formula & symmetry & case & method & remark & net μ$_{spin}$ per cell [μ_B] \\
\hline
Sc$_3$IrO$_6$ & No. 148 & point defect v$_\text{Sc}^{0}$, 40-atom host supercell & DFT (r2SCAN) & doubtful: two programs disagree under PBEsol & 3 \\